DFT results

LiNbCoAl (P42/mmc) by LAK => magnetic moment 0.16 μB/atom
tetragonal ordered Ba0.75Ca0.25TaIr (I4mm), +1.6% strain applied along the [100] axis by PBEsol => volume 25.6 Å³/atom
scrutinyite (PbO2), -2.4% strain applied along the [100] axis by PBEsol => energy relative to the unstrained cell 1.927 meV/atom, uniaxial stress, positive in tension -1.755 GPa
elpasolite YbNaCs2F6 by HSE06 (remark: doubtful: two programs disagree under PBEsol; 4f levels left out) => computed band gap 9.16 eV
CsGeSbBr6 (P312) by GW (G₀W₀@r²SCAN) => computed band gap 4.32 eV
monoclinic B2PAs (Cm) by PBEsol0 => computed smallest direct gap 2.746 eV
hexagonal SnHf4C2As (P-6m2) by PBEsol => reflectance at 589 nm 50.17 %, refractive index at 589 nm 3.231, extinction coefficient at 589 nm 2.834, refractive index at 193 nm 1.729, extinction coefficient at 193 nm 2.149
trigonal FeTaTe2 (P3m1), 120° spin-spiral state by rVV10 => volume 24.9 Å³/atom
hexagonal NbHf2B6 (P6/mmm) by HSE06 => computed band gap 0.00 eV
tetragonal ordered BaZr0.5Hf0.5O3 (P4/mmm) by MACE-MPA-0 (machine-learned potential) => volume 15.1 Å³/atom
tetragonal Ni2NpGe2 (I4/mmm) by LDA (remark: not the ground state) => density of states within about 0.2 eV of the Fermi level 2.251 states/eV per atom, spin polarisation near the Fermi level 62.17 %, largest spin moment on one atom 3.305 μB
rhombohedral GeSn10C3 (R3m) by r²SCAN+rVV10 (remark: doubtful: it includes the strain energy of another functional's geometry) => formation energy 0.59 eV/atom